## the reaction CH2* → CH* + H* on Si-terminated TaSi2(10-12) precovered with 15.7 Si per nm², 1.53 nm² cell
optB88-vdW//rev-vdW-DF2 results
remark: not checked against measurements; the surface itself rearranges; the layer rearranges into a higher form than its reference, and a lower one may exist; an adsorbed state may be short-lived; the layer has a lower arrangement that the search missed; the layer is metastable
reaction energy (each species adsorbed separately): 0.27 eV

## polar orthorhombic (Pca21) ZrO2 with Tb on 6.25% of the cation sites and compensating vacancies on 1.56% of the O sites, stress-free, one quasi-random Zr30Tb2O63 cell, uniform polarization reversal with oxygen crossing the cation planes, through Pbcm
r2SCAN+rVV10 results
mean travel of the anions relative to the cations: 0.733 Å
effective charge of an anion over its travel: -2.01 e

## amorphous InGaZnO_x (In/Ga/Zn molar ratio 4/1/1), In atom (neighbours O at 2.12, 2.16, 2.19, 2.20 and 2.21 Å; H at 1.80 Å; nearest metal In at 2.96 Å; 1.8 Å from the defect) at an O vacancy holding two H (charge 0; as two H on metals; the missing O was bonded to 4 In; nearest metals In at 2.1 Å, In at 2.2 Å, In at 2.3 Å, In at 2.4 Å and Ga at 3.2 Å)
r2SCAN ΔSCF results
remark: not checked against measurements; a learned potential made the glass
core-level In 3d binding-energy shift (relative to its element's mean in the defect-free film): -0.12 eV

## β-phase Si<sub>3</sub>N<sub>4</sub> (0001) surface with areal densities of 6.0 NH<sub>2</sub>/nm² and 6.0 NH/nm², band of the scissor of NH2 bonded to Hf (2 modes per cell) at the reacting site after the step N-Hf(NH2)(NMe2)2* + NH3 → N-Hf(NH2)2(NMe2)* + HNMe2 (earlier: Hf(NMe2)4 binds at N-H and loses NMe2 as HNMe2, then NH3 replaces the grafted group's NMe2 with NH2, releasing HNMe2), 1.5 nm² cell
PBEsol results
remark: not checked against measurements; another conformer than in r2SCAN+rVV10; the product may have lower forms
infrared intensity (per cell, field normal to the surface): 29 km/mol

## amorphous oxide of In and Ga in the atomic ratio 1:5, H atom (neighbours Ga at 1.57 Å (which has 3 O); nearest O at 2.44 and 2.50 Å) at interstitial H (charge -1; as H on metal; nearest metals Ga at 1.6 Å, Ga at 2.3 Å, Ga at 2.4 Å, Ga at 2.9 Å and In at 3.2 Å)
HSE06 on r2SCAN geometries results
remark: such values missed their lab check, which had only other elements; a learned potential made the glass; usually not the lowest form at this charge
quadrupole coupling C_Q of ²H: 0.082 MHz
field-gradient asymmetry η: 0.09

## vanadium on W's site in free-standing monolayer WSi2N4
r2SCAN+rVV10 results
remark: not checked against measurements
formation energy when neutral (from bcc V and bcc W): -0.19 eV

## hexagonal lanthanum(III) oxide, defect pair of a zirconium dopant on a lanthanum site and a fluorine dopant on an oxygen site (ZrLa–FO), charge -1, spin 1/2, on the O site with 6 La at a mean 2.73 Å, about C1 symmetry, nucleus: La with 7 O at 2.31 to 2.74 Å, 3.85 Å from the atom with the most spin
HSE06 results
remark: the cell is far too small for this state
net spin on the atom (in its Voronoi cell): 0.004 electrons
net d spin on the atom (in its PAW sphere): 0.002 electrons
net f spin on the atom (in its PAW sphere): 0.002 electrons

## cubic AlSc (Pm-3m, No. 221), yttrium diffusing by the vacancy mechanism, on Sc's site, paired with a vacancy of Sc
RPBE on r2SCAN geometries results
remark: not checked against measurements
solute-vacancy binding energy (positive if they attract): 0.11 eV

## Si<sub>2</sub>N<sub>2</sub>O in the amorphous state, reaction Si-O + CH3OH → Si-OCH3 + H-O of one molecule with one Si-O bond, mean over 3 typical bonds
r2SCAN+rVV10 results
remark: barely checked against measurements; a learned potential made the glass; probably about 0.2 eV too low, to judge by coupled cluster on molecules; at some sites the attacked bond doesn't fully break; at some sites a higher saddle may lie on the way
transition-state energy (relative to the free gas and the empty glass): 3.39 eV

## W(110), with half a layer of O in threefold hollows (2×1), band of the C-H stretch of CH3 bonded to N (the lower in wavenumber of 2 such; one mode per cell) at the reacting site after the step SiMe3(NMe2) → SiMe3* + NMe2*, 1.1 nm² cell
rev-vdW-DF2 results
remark: such values missed their lab check in r2SCAN+rVV10; the product may have lower forms
harmonic wavenumber: 2723 cm-1

## clean Ir(111), O atom (in C5O5W; bonded to C; O-C 1.17 Å; one of 2 alike) of the adsorbed product of the step W(CO)6 → W(CO)5* + CO*, coverage 0.98 per nm²
r2SCAN+rVV10 results
remark: the product may have lower forms
height above the adsorbate-free surface's top heavy atom: 2.9 Å

## cubic zirconium monocarbide (Fm-3m, No. 225), Mn<sub>i</sub> migration
r2SCAN results
remark: not checked against measurements
migration barrier (in all three dimensions): 1.34 eV
solution energy at the highest saddle (against bulk Mn): 6.97 eV